DFT results

| crystal | symmetry | method | result |
|---|---|---|---|
| Cs₂Ge₃Cl₈ | #12 | r²SCAN+rVV10 | hole mass (along b) 2.1 m_e; hole mass (at 30° from the normal to the ab plane) 15 m_e |
| KAuNpS₃ | #63 | r²SCAN+rVV10 | energy of formation -1.38 eV per atom |
| Ca₂Rh₃O₈ | #12 | DFT-HSE06 | calculated band gap 1.57 eV |
| Ba₂MgAu₄In₃ | #115 | DFT-r2SCAN | plasma frequency 4.07 eV; rms Fermi velocity 4.94 ×10⁵ m/s; resistivity times mean free path 16.4 ×10⁻¹⁶ Ω m²; lowest plasma frequency 3.93 eV; highest plasma frequency 4.14 eV; resistivity times mean free path along best axis 15.0 ×10⁻¹⁶ Ω m² |
| CaLaRh₂Al | #44 | DFT-r2SCAN | states at the Fermi level per eV per atom of its element (Ca 3d) 0.17; states at the Fermi level per eV per atom of its element (La 5d) 0.65; states at the Fermi level per eV per atom of its element (La 4f) 0.077; states at the Fermi level per eV per atom of its element (Rh 4d) 0.27; states at the Fermi level per eV per atom of its element (Al 3p) 0.53 |
| Cs₂Gd₆N₂Te₇ | #12 | r²SCAN+rVV10 | bulk over shear modulus 2.12; longitudinal sound speed 3.02 km/s; transverse sound speed 1.63 km/s; mean sound speed 1.82 km/s; Debye temperature 168 K; minimum lattice thermal conductivity 0.34 W/(m K) |
| CuRh₂O₆ | #31 | DFT-r2SCAN | energy above hull 62 meV/atom; cohesive energy 4.29 eV/atom; density 6.65 g/cm³ |
| K₂Zn₂AsP | #187 | r²SCAN+rVV10 | hole mass (in the ab plane) 0.29 m_e |